Task: estimate the DFT-PBEsol result for Sr6NiPt (P312, trigonal).
Answer: transverse speed of sound in a polycrystal 1.732 km/s and elastic Debye temperature 168.0 K

Task: estimate the hybrid DFT (HSE06) result for Ta substituting for Zr (site 2 of 3) in Zr2S3 (P-31c) (1 in 16) (remark: doubtful: it includes the strain energy of another functional's geometry).
Answer: substitution energy 2.11 eV

Task: estimate the DFT-PBEsol result for the (001) surface plane of Au4Al (P213, cubic) (10.4 Å thick layer).
Answer: surface energy 1.22 J/m²

Q: What does DFT-PBEsol give for substitutional Ge on the P site (Ge_P) in AgZrPO5 (C2/c, monoclinic) (1/4 substitution)?
A: The substitution energy is 3.66 eV.